amorphous ternary oxide containing indium and zinc in a mole ratio of 1 to 1, O atom (bonded to 1 In and 3 Zn; 2.93 Å from the defect) at an O vacancy holding one H (charge -1; as H on metal; the missing O was bonded to 1 In and 3 Zn; nearest metals Zn at 1.8 Å, Zn at 2.1 Å, In at 2.2 Å, Zn at 2.4 Å and Zn at 3.3 Å) by LAK on r²SCAN geometries (remark: such values missed their lab check; a learned potential made the glass; it may ionize in a larger cell; metals trap two of the electrons, and in HSE06 such forms are almost never as stable as charge +1) => ¹⁷O quadrupolar coupling constant C_Q 1.16 MHz
an N vacancy near the interface of pseudomorphic Al0.25Ga0.75N on GaN(0001), 6.2 Å into the GaN from interface 2, the N face, (000-1), of GaN against Al0.25Ga0.75N, at a site bonded to 4 Ga by HISS (remark: one site in one model; the same calculation in HSE06 missed its lab check) => spacing of the (q/q−1) and (q+1/q) charge transition levels, U_eff = ε(q/q−1) − ε(q+1/q), at q = +2 -0.07 eV, spacing of the (q/q−1) and (q+1/q) charge transition levels, U_eff = ε(q/q−1) − ε(q+1/q), at q = +1 2.77 eV, spacing of the (q/q−1) and (q+1/q) charge transition levels, U_eff = ε(q/q−1) − ε(q+1/q), at q = 0 0.05 eV